First-principles data

At the HSE06 on r2SCAN geometries level, an In atom (with a share of the trapped electrons; neighbours O at 2.19, 2.21, 2.22, 2.34 and 2.52 Å; nearest metal In at 2.66 Å; 4.64 Å from the defect) at an O vacancy holding one H (charge -1; as H on metal; the missing O was bonded to 1 In, 1 Ga and 1 Zn; nearest metals Zn at 1.5 Å, Ga at 2.0 Å, In at 2.8 Å, In at 3.2 Å and Ga at 3.3 Å) in a-InGaZnO$_4$ obtained at a quenching rate of 270 K ps⁻¹ (remark: such values missed their lab check, which had only other elements; a learned potential made the glass; it may ionize in a larger cell; metals trap two of the electrons, and in HSE06 such forms are almost never as stable as charge +1) shows a nuclear quadrupole interaction constant C_Q(¹¹⁵In) of -346 MHz and a quadrupolar asymmetry of 0.77.